Simulation summary

According to rev-vdW-DF2, Cu(cyclo[CH2CH2CHCHCH2CHCHCH])(hfac) adsorbed on Al/Cu-terminated η2-CuAl(001) (axes b < c < a) (hfac: hexafluoroacetylacetonate) (remark: close to its periodic image, so may depend on the cell's size) has a Cu-O bond length of the adsorbed species of 2.13 Å, a maximum O-C bond length within the adsorbate of 1.42 Å and a maximum C-F bond length within the adsorbate of 1.37 Å.